First-principles data

Compound, Symmetry, System, Functional, Remark, Result
Mg2ZnIn intermetallic, "Cmmm, no. 65", -, DFT (LDA), without LO-TO splitting, top optical phonon 315 cm-1
AlGa3SbAs3, "Pm, no. 6", -, DFT-HSE06, -, mean electron mass 0.11 m_e
lead germanide Pb3Ge4, "R-3m, no. 166", with the lattice vectors of Sn3Ge4, DFT-r2SCAN, -, density of states within about 0.4 eV of the Fermi level 0.117 states/eV per atom
rubidium sodium zinc phosphide RbNaZn2P2, "P4mm, no. 99", -, MS1, -, energy of formation -0.38 eV/atom
cadmium mercury zinc sulfide Cd2Hg2ZnS5, "I-4m2, no. 119", (001) in-plane biaxial strain of -1.5%, PET-OMat-S (machine-learned potential), -, lowest optical phonon at the zone centre (negative if imaginary) 26.85 cm⁻¹
Cu2O, Fm-3m, -, DFT-PBEsol, -, density of states within about 0.2 eV of the Fermi level 1.401 states/eV per atom; mean Fermi velocity 1.123 10⁵ m/s
zirconium selenide ZrSe2, "R-3m, no. 166", with the lattice vectors of ZrS2, r²SCAN+D3(BJ), -, density of states within about 0.2 eV of the Fermi level 0.053 states/eV per atom
vanadium gallium oxide V3GaO6, "R3, no. 146", with the lattice vectors of ScV3O6, DFT-HSE06, doubtful, calculated band gap 2.01 eV
lanthanum platinum germanide LaPtGe3, "I4mm, no. 107", -, DFT-r2SCAN, -, energy of formation -0.80 eV/atom
Fe5Ga intermetallic, "Cmmm, no. 65", (001) in-plane biaxial strain of -1.6%, DFT (LDA), -, calculated band gap 0.00 eV
TlHF2, R-3m, -1% uniaxial strain along [0001], vdW-DF3-opt2, -, "energy relative to the unstrained cell 0.083 meV/atom; uniaxial stress, positive in tension -0.123 GPa"
ordered Hf0.75Ti0.25N, "P4/mmm, no. 123", -, WC, -, calculated band gap 0.00 eV
Hg4PbSe4Te, "Imm2, no. 44", -, r²SCAN+rVV10, -, energy of formation -0.20 eV/atom
WMo3Se4Te4, "P3m1, no. 156", under +2.25% shear between [1-100] and [11-20], r²SCAN+rVV10, -, calculated band gap 0.40 eV
V3Cu2, I4/mmm, at 6 GPa, DFT-HSE06, -, lowest optical phonon at the zone centre (negative if imaginary) 128.3 cm⁻¹
Cs2HgBr3Cl, "Cm, no. 8", -, DFT-r2SCAN, -, mean electronic relative permittivity 3.140; long-wavelength refractive index (mean over directions) 1.772